Q: What does GGA-PBE give for orthorhombic TaTi (Cmmm) (keeping the TiMo lattice)?
A: The mean nearest-neighbour (NN) spacing is 2.673 angstrom and the ⟨d⟩ from the Ta site to its 14 NNs is 2.931 angstrom.